DFT results

When C on Si's site next to interstitial F in diamond cubic Si (Fd-3m) (charge -1, Cs but nearly C2v symmetry) is calculated with RPBE at r2SCAN's lattice, the C–Si separation averaged over 2 neighbours of the defect's carbon atom (64-site supercell, single-k-point sampling) is 1.983 Å and the shortest defect bond length d_F-Si from a single-k-point calculation in the 64-site supercell is 1.885 Å.